DFT-r2SCAN predicts that InSn4S5 (I4/m, #87) has a states at Fermi level with spin-orbit coupling of 0.17 per eV per atom. DFT-r2SCAN predicts that MgAu5Sb (P4/mmm, #123) has a states at Fermi level with spin-orbit coupling of 0.39 per eV per atom. DFT-r2SCAN predicts that TaFeAl (Imma, #74) has a states at Fermi level with spin-orbit coupling of 0.49 per eV per atom and a cohesive energy with spin-orbit coupling of 5.55 eV/atom. DFT-r2SCAN predicts that IrAl3 (P6_3/mmc, #194) has a states at Fermi level with spin-orbit coupling of 0.23 per eV per atom and a cohesive energy with spin-orbit coupling of 5.03 eV/atom. DFT-r2SCAN predicts that MnNi15Sn4 (P4/mmm, #123) has a states at Fermi level with spin-orbit coupling of 0.61 per eV per atom. r²SCAN+U gives NaAc4Co3O12 (Im-3, #204) a states at Fermi level with spin-orbit coupling of 0.09 per eV per atom. DFT-r2SCAN gives NiRh4AuGa2 (P4/mmm, #123) a states at Fermi level with spin-orbit coupling of 0.65 per eV per atom. DFT-r2SCAN predicts that Ti2Pd6Au (C2/m, #12) has a states at Fermi level with spin-orbit coupling of 0.76 per eV per atom. DFT-r2SCAN predicts that WRhPt3 (C2/c, #15) has a states at Fermi level with spin-orbit coupling of 0.86 per eV per atom and a cohesive energy with spin-orbit coupling of 5.89 eV/atom. DFT-r2SCAN gives Na2PdPtIn4 (Amm2, #38) a states at Fermi level with spin-orbit coupling of 0.37 per eV per atom. DFT-r2SCAN gives Ti2AuIn (P4/mmm, #123) a states at Fermi level with spin-orbit coupling of 0.56 per eV per atom. DFT-r2SCAN predicts that WNiRu2 (P4/mmm) has a states at Fermi level with spin-orbit coupling of 0.49 per eV per atom and a cohesive energy with spin-orbit coupling of 6.12 eV/atom.